First-principles data

the product complex of the gas-phase ligand exchange AlF3 + AlH(CH3)2 → AlHF2 + Al(CH3)2F (singlet) was studied in PW6B95-D3(BJ)//ωB97X-D3(BJ) (remark: not checked against measurements), where its relative enthalpy at 298 K (vs. separated reactants) equals -222.4 kJ mol⁻¹.
parallel bilayer InSe with AbbA BccB stacking (with -2% biaxial strain applied, stacking notation starts at the bottom, capitals mark anions) was studied in rev-vdW-DF2 (remark: not checked against measurements; sensitive to the choice of valence shells), where its spacing of the atomic planes bounding the van der Waals gap equals 3.053 angstrom.
a slab model of the orthorhombic Pca21 HfO2 (001) surface (free-standing, 6 cation layers) (c polar, 52 Å² 1×2 cell, 2 × (OH⁻ on the P+ surface, H⁺ on the P− surface), 1 Be replacing Hf in the outermost cation layer at P+, 1 oxygen vacancy per cell) was studied in LDA on r2SCAN+rVV10 geometries (remark: not checked against measurements; includes a lasting rearrangement of the host; sensitive to the arrangement of H), where its vacuum-level step change ΔΔE_vac (doped minus undoped, positive minus negative side of the polarisation) equals 0.18 eV.
Within PBE0-D3(BJ), the gas-phase reaction SiCl(OMe)3 → SiCl(OMe)2 + OMe is found to have a Si-O internuclear distance to the outgoing ligand in the undissociated reactant of 1.613 angstrom, a total Mayer-Wiberg bond order to the leaving ligand of 0.79, a relaxed force constant (1/compliance constant) of the scissile bond of 519 N/m, a Bader fragment charge of the leaving ligand before dissociation of -0.81 e and a vertical electronic dissociation energy (unrelaxed fragments) of 505 kJ mol⁻¹.
the SiH3I(a) → SiH2I(a) + H(a) step on the C49-TiSi2(021) slab terminated by Si (bulk cell with a < c < b) was studied in RPBE//rev-vdW-DF2 (remark: not checked against measurements), where its ΔrE for separately adsorbed species equals -1.04 eV.
the reaction Cu(acac)2* → Cu(CH3C(O)CHC(CH2)O)(acac)* + H* on Al-terminated θ-CuAl2(001) (acac: acetylacetonate) was studied in RPBE//rev-vdW-DF2 (remark: a bond is so stretched that an adsorbate may be little more than its pieces; it probably has a faster way to split), where its activation energy from the adsorbed reactant equals 0.73 eV.
a wurtzite AlN (0001) slab model (space group P63mc, 2 cation layers, no substrate) (2×2 cell, with 3 × (OH⁻ added on the positive face and H⁺ added on the negative face) per 33 Å² cell, faces named by its polarization as cut) was studied in r2SCAN+rVV10 (remark: not checked against measurements; the film left that phase as it relaxed, and what it became depends on the search; the phase may yet survive in DFT), where its mean bond distance from N to its 3 nearest-neighbor cations at the surface the polarization points away from equals 1.80 angstrom, its average Bader charge of N bonded to 3 cations at the negative polar face equals -2.35 e, its mean metal–NH distance for NH bonded to 3 metal atoms at the negative polar face equals 1.91 angstrom and its mean net charge from Bader analysis of NH with 3 cation neighbours on the polarisation's negative face equals -1.63 e.
gaseous Mo(NtBu)Br⁺ (triplet, cation of: bromo(tert-butylimido)molybdenum) was studied in r2SCAN-D4//ωB97X-D3(BJ) (remark: the singlet is spin-contaminated, so the true gap is probably about twice this), where its S–T gap E_singlet − E_triplet (without ZPVE) equals 0.26 eV.